Computed values

r²SCAN run on CaReO4 in Cmcm, (010) surface (remark: on (010), nearest to O) finished: r2SCAN E_act for surface dissociation of H2 (gas-phase initial state) = 1.5 eV, ΔE‡_diss(H2*, r²SCAN) = 1.59 eV, r2SCAN TS energy for H2 dissociation relative to the gas-phase molecule and clean surface = 1.50 eV
r²SCAN run on FeCoSi2 in Fm-3m, (211) surface (remark: on (211), with the saddle 0.30 eV below the gas) finished: r2SCAN E_act for surface dissociation of H2 (gas-phase initial state) = 0 eV
r²SCAN run on GaAl4Cr2V5O18 in P-1, (001)-oriented surface (remark: on (001), nearest to Ga and O) finished: r2SCAN E_act for surface dissociation of H2 (gas-phase initial state) = 0.28 eV, ΔE‡_diss(H2*, r²SCAN) = 0.58 eV, r2SCAN TS energy for H2 dissociation relative to the gas-phase molecule and clean surface = 0.28 eV
r²SCAN run on tetragonal spinel CuMn2O4, (110)-oriented surface (remark: on (110), next to Mn and O) finished: r2SCAN E_act for surface dissociation of H2 (gas-phase initial state) = 0.8 eV, r2SCAN TS energy for H2 dissociation relative to the gas-phase molecule and clean surface = 0.80 eV
the study of a molecule's splitting in DFT (r2SCAN, on a path from the gas that only a learned potential relaxed) run on Ba21OSe6S8F12 in P-31m, (2-1-14)-oriented surface (remark: on (2−1−14)) finished: r2SCAN E_act for surface dissociation of H2 (gas-phase initial state) = 0 eV
r²SCAN run on Ru3Ge4As3 in Im-3m, (211)-oriented surface (remark: on (211), with the saddle 0.39 eV below the gas) finished: r2SCAN E_act for surface dissociation of H2 (gas-phase initial state) = 0 eV
r²SCAN run on RhTi2Se4 in C2/m, (101)-oriented surface (remark: on (101), nearest to Rh) finished: r2SCAN E_act for surface dissociation of H2 (gas-phase initial state) = 1.31 eV
r²SCAN run on SrRhGe3 in I4mm, (100)-oriented surface (remark: on (100), with the saddle 0.26 eV below the gas) finished: r2SCAN E_act for surface dissociation of H2 (gas-phase initial state) = 0 eV
r²SCAN run on Ti9GeAs8 in P-6m2, (10-10)-oriented surface (remark: on the first side of (10−10), next to Ti) finished: r2SCAN E_act for surface dissociation of H2 (gas-phase initial state) = 0.02 eV, ΔE‡_diss(H2*, r²SCAN) = 0.25 eV, r2SCAN TS energy for H2 dissociation relative to the gas-phase molecule and clean surface = 0.02 eV, r2SCAN final-state (FS) energy of H2 split into neighbouring adsorbates = -0.03 eV
r²SCAN run on NbGaSi in Fdd2, (110)-oriented surface (remark: on (110), with the saddle 0.20 eV below the gas) finished: r2SCAN E_act for surface dissociation of H2 (gas-phase initial state) = 0 eV
r²SCAN run on LiNiSn in P63/mmc, (10-12) surface (remark: on (10−12), with the saddle 0.22 eV below the gas) finished: r2SCAN E_act for surface dissociation of H2 (gas-phase initial state) = 0 eV
r²SCAN run on Li3Rh4AgCd4Sn4 in P-42m, (101)-oriented surface (remark: on the LiRh3Cd2Sn2 side of (101), nearest to Rh) finished: r2SCAN E_act for surface dissociation of H2 (gas-phase initial state) = 0.08 eV